Simulation summary

formula & space group & system & functional & work function Φ [eV] \\
\hline
Sc5Se4S & R-3m & (01-12) surface & DFT-r2SCAN & 3.24 \\